Computed values

PET-OMAD-S (machine-learned potential) run on PbHgCu2S2Se2 (Fmm2) finished: shear modulus (Hill average) = 17.83 GPa, Young's modulus (Hill average) = 48.69 GPa, Poisson's ratio (Hill average) = 0.366, longitudinal speed of sound in a polycrystal = 3.523 km/s, transverse speed of sound in a polycrystal = 1.621 km/s, elastic Debye temperature = 190.8 K
PET-OMAD-S (machine-learned potential) run on YInAl2N4 (I-4) finished: shear modulus (Hill average) = 56.72 GPa, Young's modulus (Hill average) = 151.4 GPa, elastic constant C11 = 212.4 GPa, elastic constant C12 = 128.4 GPa, elastic constant C13 = 132.7 GPa, elastic constant C33 = 170.9 GPa
MACE-MPA-0 (machine-learned potential) run on FeSc2Mg3 (P4/mmm) finished: shear modulus (Hill average) = 30.26 GPa, Young's modulus (Hill average) = 76.19 GPa, elastic constant C11 = 117.5 GPa, elastic constant C12 = 16.38 GPa, elastic constant C13 = 36.87 GPa, elastic constant C33 = 66.45 GPa
PET-OMAD-S (machine-learned potential) run on Nb4C2SiSn (P-6m2) finished: shear modulus (Hill average) = 88.43 GPa, Young's modulus (Hill average) = 227.1 GPa, elastic constant C11 = 267.2 GPa, elastic constant C12 = 113.3 GPa, elastic constant C13 = 138.0 GPa, elastic constant C33 = 267.5 GPa
r²SCAN+D3(BJ) run on AlPSe3 (C2/m) finished: shear modulus (Hill average) = 11.68 GPa, Young's modulus (Hill average) = 29.85 GPa, Poisson's ratio (Hill average) = 0.278
GGA-PBEsol run on ZnMgLi2Rb2Se4 (C222) finished: shear modulus (Hill average) = 15.63 GPa, Young's modulus (Hill average) = 39.03 GPa, highest zone-centre vibration of the computed cell = 419.7 cm⁻¹, energy of mixing from RbLiZnSe2 and RbLiMgSe2 in the I-4m2 structure = 3.202 meV/atom, Poisson's ratio (Hill average) = 0.249, longitudinal speed of sound in a polycrystal = 3.421 km/s
r²SCAN run on Ti2Sc2O7 (C2/m) finished: shear modulus (Hill average) = 51.98 GPa, Young's modulus (Hill average) = 139.5 GPa, highest zone-centre vibration of the computed cell = 885.2 cm⁻¹, Poisson's ratio (Hill average) = 0.342, longitudinal speed of sound in a polycrystal = 7.963 km/s, transverse speed of sound in a polycrystal = 3.905 km/s
MACE-MPA-0 (machine-learned potential) run on RhPt2Sn (P4/mmm) finished: shear modulus (Hill average) = 67.98 GPa, Young's modulus (Hill average) = 182.9 GPa, elastic constant C11 = 272.8 GPa, elastic constant C12 = 178.7 GPa, elastic constant C13 = 155.5 GPa, elastic constant C33 = 257.9 GPa